DFT results

- HgZnSSe (P2221): Stillinger-Weber (force field) atomic volume 23.9 Å^3/atom
- La4PtAu3Ge8 (Cm, no. 8): PET-MAD-S 1.6 (machine-learned potential) atomic volume 21.9 Å^3/atom
- Zr4As3N (Pm-3m, no. 221): r²SCAN atomic volume 18.5 Å^3/atom
- Sr2CaMg3 (P4/mmm, no. 123): MACE-MPA-0 (machine-learned potential) atomic volume 34.7 Å^3/atom
- ScAlGeSe (I-4m2): GGA-PBEsol atomic volume 19.8 Å^3/atom
- RbNaPb2Sb2 (Cm): GGA-PBEsol atomic volume 35.7 Å^3/atom
- MgHgSi2As4 (Ama2): N12 atomic volume 23.5 Å^3/atom
- Zn2SiF8 (C2/m, no. 12): GGA-PBEsol atomic volume 10.9 Å^3/atom
- Ti2TaSi6 (C222, no. 21): HSE atomic volume 14.0 Å^3/atom
- BaPd2InAl (P4/nmm, no. 129): r²SCAN atomic volume 22.8 Å^3/atom
- TaW2Mo (Immm, no. 71): GGA-PBEsol atomic volume 16.0 Å^3/atom
- NiAg7Al8 (Pm-3m, no. 221): GAM atomic volume 16.3 Å^3/atom
- HfTiRu6C (F-43m, no. 216): MS-B86bl atomic volume 13.6 Å^3/atom
- ZrNH (P4/nmm): PET-MAD-S 1.6 (machine-learned potential) atomic volume 11.8 Å^3/atom
- Au2Ag2Sn (C2/c, no. 15): PET-MAD-S 1.6 (machine-learned potential) atomic volume 18.7 Å^3/atom
- Nb2Co3Ge (P63/mmc, no. 194): PET-OMat-S (machine-learned potential) atomic volume 13.3 Å^3/atom